{"compound": "intermetallic SrGa2Sn4", "space_group": "Cmmm", "method": "r²SCAN", "main component Vzz of the EFG tensor at Sr [×10²¹ V/m²]": 1.94, "EFG asymmetry (Sr)": 0.07, "absolute value of the nuclear quadrupole coupling constant of strontium [MHz]": 14.3, "frequency of the uppermost Sr NQR line [MHz]": 2.39, "main component Vzz of the EFG tensor at Ga [×10²¹ V/m²]": -1.47, "EFG asymmetry (Ga)": 0.61}
{"compound": "LiBa2N", "space_group": "P42/nmc", "method": "r2SCAN+rVV10", "main component Vzz of the EFG tensor at Li [×10²¹ V/m²]": -0.44, "EFG asymmetry (Li)": 0.01, "absolute value of the nuclear quadrupole coupling constant of lithium [MHz]": 0.422, "frequency of the uppermost Li NQR line [MHz]": 0.211, "main component Vzz of the EFG tensor at N [×10²¹ V/m²]": 0.85, "EFG asymmetry (N)": 0.16}
{"compound": "CaZn(AsO4)F", "space_group": "C2/c", "method": "r²SCAN", "main component Vzz of the EFG tensor at F [×10²¹ V/m²]": 6.76, "EFG asymmetry (F)": 0.91}
{"compound": "Ag2SbTeSe2", "space_group": "Cmc21", "method": "r2SCAN+rVV10", "main component Vzz of the EFG tensor at Te [×10²¹ V/m²]": 39.0, "EFG asymmetry (Te)": 0.96, "main component Vzz of the EFG tensor at Se [×10²¹ V/m²]": 28.6, "EFG asymmetry (Se)": 0.17}
{"compound": "lanthanum ruthenium silicide (La2Ru2Si)", "space_group": "C2/c", "method": "r²SCAN", "main component Vzz of the EFG tensor at La [×10²¹ V/m²]": -19.1, "EFG asymmetry (La)": 0.75, "absolute value of the nuclear quadrupole coupling constant of lanthanum [MHz]": 95.1, "frequency of the uppermost La NQR line [MHz]": 19.2, "main component Vzz of the EFG tensor at Ru [×10²¹ V/m²]": 14.1, "EFG asymmetry (Ru)": 0.83}
{"compound": "lanthanum yttrium silver antimonide (LaYAg2Sb4)", "space_group": "P4mm", "method": "r2SCAN+rVV10", "main component Vzz of the EFG tensor at Ag [×10²¹ V/m²]": 0.54, "EFG asymmetry (Ag)": 0.04}
{"compound": "intermetallic Ba2NiZn4", "space_group": "I4/mmm", "method": "r²SCAN", "main component Vzz of the EFG tensor at Ba [×10²¹ V/m²]": -4.80, "EFG asymmetry (Ba)": 0.00, "absolute value of the nuclear quadrupole coupling constant of barium [MHz]": 27.4, "frequency of the uppermost Ba NQR line [MHz]": 13.7, "main component Vzz of the EFG tensor at Ni [×10²¹ V/m²]": 1.93, "EFG asymmetry (Ni)": 0.00}
{"compound": "TlScTe2", "space_group": "R-3m", "method": "r2SCAN+rVV10", "main component Vzz of the EFG tensor at Te [×10²¹ V/m²]": 3.44, "EFG asymmetry (Te)": 0.00}
{"compound": "SrLaIn", "space_group": "P63/mmc", "method": "r²SCAN", "main component Vzz of the EFG tensor at Sr [×10²¹ V/m²]": 1.43, "EFG asymmetry (Sr)": 0.00, "absolute value of the nuclear quadrupole coupling constant of strontium [MHz]": 10.6, "frequency of the uppermost Sr NQR line [MHz]": 1.76, "main component Vzz of the EFG tensor at La [×10²¹ V/m²]": -3.85, "EFG asymmetry (La)": 0.00}
{"compound": "potassium gold phosphide (KAuP2)", "space_group": "C2/c", "method": "r²SCAN", "main component Vzz of the EFG tensor at K [×10²¹ V/m²]": 2.03, "EFG asymmetry (K)": 0.17, "absolute value of the nuclear quadrupole coupling constant of potassium [MHz]": 2.96, "frequency of the uppermost K NQR line [MHz]": 1.49, "main component Vzz of the EFG tensor at P [×10²¹ V/m²]": -9.05, "EFG asymmetry (P)": 0.62}
{"compound": "yttrium manganese palladium carbide (Y2MnPdC)", "space_group": "P4/mmm", "method": "r²SCAN", "main component Vzz of the EFG tensor at Pd [×10²¹ V/m²]": 7.08, "EFG asymmetry (Pd)": 0.00, "absolute value of the nuclear quadrupole coupling constant of palladium [MHz]": 113, "frequency of the uppermost Pd NQR line [MHz]": 33.9, "main component Vzz of the EFG tensor at C [×10²¹ V/m²]": -1.29, "EFG asymmetry (C)": 0.00}
{"compound": "palladium tin arsenide (Pd6SnAs)", "space_group": "P4/mmm", "method": "r²SCAN", "main component Vzz of the EFG tensor at Sn [×10²¹ V/m²]": -0.28, "EFG asymmetry (Sn)": 0.00, "main component Vzz of the EFG tensor at As [×10²¹ V/m²]": 1.83, "EFG asymmetry (As)": 0.00, "absolute value of the nuclear quadrupole coupling constant of arsenic [MHz]": 13.8, "frequency of the uppermost As NQR line [MHz]": 6.90}
{"compound": "intermetallic ScCu4", "space_group": "I4/m", "method": "r²SCAN", "main component Vzz of the EFG tensor at Sc [×10²¹ V/m²]": -1.73, "EFG asymmetry (Sc)": 0.00, "absolute value of the nuclear quadrupole coupling constant of scandium [MHz]": 9.22, "frequency of the uppermost Sc NQR line [MHz]": 1.98, "main component Vzz of the EFG tensor at Cu [×10²¹ V/m²]": -2.10, "EFG asymmetry (Cu)": 0.39}
{"compound": "intermetallic Sc4Mg2Zr", "space_group": "Cmmm", "method": "r²SCAN", "main component Vzz of the EFG tensor at Mg [×10²¹ V/m²]": 0.60, "EFG asymmetry (Mg)": 1, "absolute value of the nuclear quadrupole coupling constant of magnesium [MHz]": 2.91, "frequency of the uppermost Mg NQR line [MHz]": 0.770, "main component Vzz of the EFG tensor at Zr [×10²¹ V/m²]": 1.96, "EFG asymmetry (Zr)": 0.82}
{"compound": "intermetallic YMgPd4Ga2", "space_group": "R-3m", "method": "r²SCAN", "main component Vzz of the EFG tensor at Y [×10²¹ V/m²]": -5.01, "EFG asymmetry (Y)": 0.00, "main component Vzz of the EFG tensor at Mg [×10²¹ V/m²]": -0.42, "EFG asymmetry (Mg)": 0.00, "absolute value of the nuclear quadrupole coupling constant of magnesium [MHz]": 2.01, "frequency of the uppermost Mg NQR line [MHz]": 0.604}
{"compound": "intermetallic ZrIrSn", "space_group": "P-62c", "method": "r²SCAN", "main component Vzz of the EFG tensor at Zr [×10²¹ V/m²]": -5.38, "EFG asymmetry (Zr)": 0.78, "absolute value of the nuclear quadrupole coupling constant of zirconium [MHz]": 22.9, "frequency of the uppermost Zr NQR line [MHz]": 6.27, "main component Vzz of the EFG tensor at Sn [×10²¹ V/m²]": 5.42, "EFG asymmetry (Sn)": 0.97}